At the r2SCAN+rVV10 with HSE06 band edges level, the RbBr(100)/RhF$_3$(10$\bar{1}$4) interface shows a hole barrier from RbBr into RhF$_3$ of -0.630 eV and an electron barrier from RhF$_3$ into RbBr of 1.53 eV.